DFT results

- In$_{3}$AsS$_{2}$ (space group Immm, No. 71): r2SCAN unscreened Drude ħω_p 5.18 eV, lowest principal unscreened plasma frequency 4.34 eV, position of the lowest plasmon resonance 2.00 eV, width of the transparency window above the plasmon 0.00 eV, solar absorptance of an opaque sample 46 %, luminous transmittance of a 10 nm thick film 62 %